{"compound": "CrTa2B6", "space_group": "P6/mmm, #191", "system": "B-site C (C_{B}) (site 1 of 2), substitution level 1/24", "method": "DFT (PBEsol)", "ΔE_sub [eV]": 2.7}
{"compound": "WNbS4", "space_group": "Cm, #8", "system": "Nb-site Ta (Ta_{Nb}) (site 1 of 2), substitution level 1/6", "method": "MS-PBEl", "remark": "doubtful: it includes the strain energy of another functional's geometry", "ΔE_sub [eV]": 0.1}
{"compound": "SnTi2", "space_group": "Cmcm, #63", "system": "Sn-site In (In_{Sn}), substitution level 1/12", "method": "r2SCAN meta-GGA", "ΔE_sub [eV]": 0.5}
{"compound": "AgTi3S6", "space_group": "P-31c, #163", "system": "S-site P (P_{S}), substitution level 1/24", "method": "HSE06 hybrid DFT", "ΔE_sub [eV]": 1.4}
{"compound": "VMg2I6", "space_group": "P-1, #2", "system": "I-site Br (Br_{I}) (next to 3 Mg), substitution level 1/24", "method": "PET-OMat-S (machine-learned potential)", "remark": "doubtful: it includes the strain energy of another functional's geometry", "ΔE_sub [eV]": -0.6}
{"compound": "α2-AlTi3", "system": "Ti-site Rh (Rh_{Ti}), substitution level 1/18", "method": "HSE06 hybrid DFT", "remark": "doubtful: it includes the strain energy of another functional's geometry", "ΔE_sub [eV]": -0.9}
{"compound": "Co2CaP2", "space_group": "P3221, #154", "system": "Co-site Rh (Rh_{Co}) (site 2 of 2), substitution level 1/12", "method": "HSE06 hybrid DFT", "remark": "doubtful: it includes the strain energy of another functional's geometry", "ΔE_sub [eV]": -1.1}
{"compound": "ZnCd5Se6", "space_group": "P1, #1", "system": "Cd-site Al (Al_{Cd}) (site 1 of 5), substitution level 1/10", "method": "r2SCAN meta-GGA", "ΔE_sub [eV]": 0.7}
{"compound": "chalcopyrite CuAlS2", "space_group": "I-42d", "system": "Pd substituting for Al, 1 in 8", "method": "DFT-LDA", "remark": "doubtful: it includes the strain energy of another functional's geometry", "ΔE_sub [eV]": 3.2}
{"compound": "AlCl3", "system": "Zn substituting for Al in a sheet, 1 in 8", "method": "mBEEF", "remark": "doubtful: it includes the strain energy of another functional's geometry", "ΔE_sub [eV]": 4.3}
{"compound": "BiGaIn6", "space_group": "P4/mmm, #123", "system": "In-site Cd (Cd_{In}) (next to 4 Ga and 8 In), substitution level 1/24", "method": "DFT (PBEsol)", "remark": "doubtful", "ΔE_sub [eV]": 0.0}
{"compound": "triclinic W2La2O9", "system": "La-site Ti (Ti_{La}) (site 1 of 2), substitution level 1/4", "method": "DFT (PBEsol)", "ΔE_sub [eV]": 4.4}
{"compound": "SnGe3Si", "space_group": "Cm, #8", "system": "Ge-site As (As_{Ge}) (site 4 of 6), substitution level 1/18", "method": "PET-MAD-S 1.6 (machine-learned potential)", "ΔE_sub [eV]": 0.4}
{"compound": "HfTi5N5", "space_group": "C2/m", "system": "Zr substituting for Hf, 1 in 4", "method": "r²SCAN+SOC", "remark": "doubtful: it includes the strain energy of another functional's geometry", "ΔE_sub [eV]": 0.2}
{"compound": "Ga6Ta10N", "space_group": "P-31m, #162", "system": "Ga-site Cd (Cd_{Ga}), substitution level 1/12", "method": "DFT-LDA", "remark": "doubtful: it includes the strain energy of another functional's geometry", "ΔE_sub [eV]": 2.2}
{"compound": "Pt2Te3", "space_group": "R-3m, #166", "system": "Pt-site Ni (Ni_{Pt}) (next to 6 Te), substitution level 1/16", "method": "DFT (PBEsol)", "ΔE_sub [eV]": 0.6}
{"compound": "Cu3AsS4", "space_group": "Pmn21, #31", "system": "As-site Ir (Ir_{As}), substitution level 1/4", "method": "r²SCAN+SOC", "remark": "doubtful: it includes the strain energy of another functional's geometry", "ΔE_sub [eV]": 0.1}
{"compound": "GaInSe2", "space_group": "Pmm2, #25", "system": "Ga-site Ge (Ge_{Ga}) (site 2 of 2), substitution level 1/8", "method": "r²SCAN+rVV10", "remark": "doubtful: it includes the strain energy of another functional's geometry", "ΔE_sub [eV]": 1.7}
{"compound": "Pt3SnZrSe10", "space_group": "P3m1, #156", "system": "Se-site As (As_{Se}) (site 7 of 10), substitution level 1/30", "method": "vdW-DF2", "ΔE_sub [eV]": 0.4}
{"compound": "GaZnMg", "space_group": "P-6m2, #187", "system": "Zn-site Li (Li_{Zn}), substitution level 1/12", "method": "HSE06 hybrid DFT", "remark": "doubtful: the cell's symmetry or starting geometry may have kept it from a lower structure", "ΔE_sub [eV]": -0.3}
{"compound": "Ni3Co3Fe2", "space_group": "P-1, #2", "system": "Fe-site Ru (Ru_{Fe}), substitution level 1/8", "method": "DFT (PBEsol)", "ΔE_sub [eV]": 0.5}
{"compound": "In2AlPSb2", "space_group": "I-4m2", "system": "Ge substituting for Al, 1 in 5", "method": "r2SCAN meta-GGA", "remark": "doubtful", "ΔE_sub [eV]": 1.3}
{"compound": "D022 Al3V", "space_group": "I4/mmm, #139", "system": "Al-site Be (Be_{Al}) (site 2 of 2), substitution level 1/27", "method": "r2SCAN meta-GGA", "ΔE_sub [eV]": 0.6}
{"compound": "CaAg2S2", "space_group": "P-3m1", "system": "Hg substituting for Ag, 1 in 18", "method": "MACE-MPA-0 (machine-learned potential)", "ΔE_sub [eV]": 0.7}